First-principles data

With r²SCAN, we obtain for hexagonal TaCu2 (No. 194) a D(E) averaged from about 0.2 eV below to about 0.2 eV above E_F of 0.649 states/eV per atom.
With PBEsol+SOC, we obtain for trigonal NbMoSSe3 (No. 156) a D(E) averaged from about 0.2 eV below to about 0.2 eV above E_F of 0.465 states/eV per atom.
With HSE06, we obtain for cubic TiNiCuAl (No. 216) a D(E) averaged from about 0.2 eV below to about 0.2 eV above E_F of 0.324 states/eV per atom and an average band velocity magnitude at E_F of 4.343 10⁵ m/s.
With r²SCAN+SOC, we obtain for tetragonal Ti2Nb2N3 (No. 139) (with the lattice vectors of Ti2Mo2N3) a D(E) averaged from about 0.2 eV below to about 0.2 eV above E_F of 0.446 states/eV per atom.
With PBEsol, we obtain for tetragonal Nb5Mo3 (No. 123) (under biaxial strain of -1% in the (100) plane) a D(E) averaged from about 0.2 eV below to about 0.2 eV above E_F of 0.718 states/eV per atom, an elastic strain energy of 4.517 meV atom⁻¹ and an average in-plane stress (tensile positive) of -4.405 GPa.
With LDA (VWN), we obtain for monoclinic MgAgAl4 (No. 12) (under biaxial strain of +2.4% in the (001) plane, other dimensions fixed) a D(E) averaged from about 0.2 eV below to about 0.2 eV above E_F of 0.382 states/eV per atom.
Calculations on cubic VFe3 (No. 221) (+0.5% [111] uniaxial strain) with r²SCAN-L (remark: doubtful) yield a D(E) averaged from about 0.2 eV below to about 0.2 eV above E_F of 1.010 states/eV per atom, an average band velocity magnitude at E_F of 2.300 10⁵ m/s, an electron spin polarization in an energy window around E_F of -81.22 %, a largest local magnetic moment (spin contribution) of 2.136 μB, an elastic strain energy of -0.191 meV atom⁻¹ and a uniaxial stress (+ tensile, − compressive) of -1.170 GPa.
With LAK, we obtain for Mo2PtNi (Pmm2) a D(E) averaged from about 0.2 eV below to about 0.2 eV above E_F of 0.725 states/eV per atom and an average band velocity magnitude at E_F of 3.654 10⁵ m/s.
With LAK, we obtain for tetragonal RuTiAl (No. 107) (shear strain of +2.25% between the [110] and [001] directions) a D(E) averaged from about 0.2 eV below to about 0.2 eV above E_F of 0.369 states/eV per atom, an average band velocity magnitude at E_F of 2.817 10⁵ m/s, an electron spin polarization in an energy window around E_F of 29.99 % and a largest local magnetic moment (spin contribution) of 0.630 μB.
With rSCAN, we obtain for A15 Nb3Sn (Pm-3n) (-2% uniaxial strain along [111]) a D(E) averaged from about 0.2 eV below to about 0.2 eV above E_F of 1.284 states/eV per atom.
With OFR2, we obtain for cubic Ti2NbAu (No. 225) a D(E) averaged from about 0.2 eV below to about 0.2 eV above E_F of 0.624 states/eV per atom and an average band velocity magnitude at E_F of 2.988 10⁵ m/s.
With rev-vdW-DF2, we obtain for trigonal Ga2Al2N3P (No. 156) (under biaxial strain of -0.8% in the (0001) plane) a D(E) averaged from about 0.2 eV below to about 0.2 eV above E_F of 0.060 states/eV per atom, an elastic strain energy of 1.591 meV atom⁻¹ and an average in-plane stress (tensile positive) of -2.476 GPa.
Calculations on YHfZr2 (Cmmm) with WC yield a D(E) averaged from about 0.2 eV below to about 0.2 eV above E_F of 1.448 states/eV per atom and an average band velocity magnitude at E_F of 3.939 10⁵ m/s.
With HSE06, we obtain for Zr2Ta2Cu (I4/mmm) a D(E) averaged from about 0.2 eV below to about 0.2 eV above E_F of 0.843 states/eV per atom.
With r²SCAN, we obtain for tetragonal HfTi2AlB (No. 123) a D(E) averaged from about 0.2 eV below to about 0.2 eV above E_F of 0.538 states/eV per atom.
Calculations on tetragonal V2Ru (No. 139) with PBEsol yield a D(E) averaged from about 0.2 eV below to about 0.2 eV above E_F of 0.725 states/eV per atom, an average band velocity magnitude at E_F of 4.273 10⁵ m/s, a polycrystalline shear modulus in the Voigt-Reuss-Hill approximation of 115.7 GPa, a Young's modulus (Voigt–Reuss–Hill average) of 301.9 GPa, a stiffness matrix element C11 of 435.3 GPa and a stiffness matrix element C12 of 178.7 GPa.
Calculations on Hf2SnN (R3m) with LDA+SOC yield a D(E) averaged from about 0.2 eV below to about 0.2 eV above E_F of 0.359 states/eV per atom and an average band velocity magnitude at E_F of 6.478 10⁵ m/s.
With PBEsol, we obtain for WSi3C4 (Amm2) (-4.5% biaxial strain in the (001) plane) a D(E) averaged from about 0.2 eV below to about 0.2 eV above E_F of 0.267 states/eV per atom, an elastic strain energy of 46.62 meV atom⁻¹ and an average in-plane stress (tensile positive) of -16.36 GPa.
Calculations on tetragonal CoNi2 (No. 139) with r²SCAN+SOC yield a D(E) averaged from about 0.2 eV below to about 0.2 eV above E_F of 0.831 states/eV per atom, a largest local magnetic moment (spin contribution) of 1.937 μB and a magnitude of the largest atomic orbital magnetic moment of 0.084 μB.
With LDA, we obtain for tetragonal TaCoGe (No. 129) ([001] axis strained by +1.5%, remaining dimensions unchanged) a D(E) averaged from about 0.2 eV below to about 0.2 eV above E_F of 0.463 states/eV per atom.
With PBEsol+D3, we obtain for rhombohedral Ag2ZnIn (No. 160) a D(E) averaged from about 0.2 eV below to about 0.2 eV above E_F of 0.328 states/eV per atom and an average band velocity magnitude at E_F of 10.93 10⁵ m/s.
With r²SCAN, we obtain for hexagonal TiRuGe (No. 187) a D(E) averaged from about 0.2 eV below to about 0.2 eV above E_F of 0.788 states/eV per atom, an average band velocity magnitude at E_F of 3.681 10⁵ m/s, a Drude plasma energy ħω_p averaged over directions of 4.851 eV, a bare in-plane plasma frequency ω_p,ab of 5.001 eV, a ħω_p,c of 4.538 eV and a ⟨ρλ⟩ (orientational average) of 9.455 10⁻¹⁶ Ω m².
Calculations on B19 MoIr (under biaxial strain of +2% in the (001) plane) with PBEsol yield a D(E) averaged from about 0.2 eV below to about 0.2 eV above E_F of 0.676 states/eV per atom, an average band velocity magnitude at E_F of 5.714 10⁵ m/s, an elastic strain energy of 24.74 meV atom⁻¹ and an average in-plane stress (tensile positive) of 12.94 GPa.
With r²SCAN, we obtain for corundum-type vanadium sesquioxide (No. 167) (+0.8% [0001] uniaxial strain) a D(E) averaged from about 0.2 eV below to about 0.2 eV above E_F of 0.494 states/eV per atom, an electron spin polarization in an energy window around E_F of 100 %, a largest local magnetic moment (spin contribution) of 1.660 μB, an elastic strain energy of 0.397 meV atom⁻¹ and a uniaxial stress (+ tensile, − compressive) of 1.840 GPa. Experiment gives unstrained V2O3 (R-3c) an ordered moment of 1.2 μB (for V).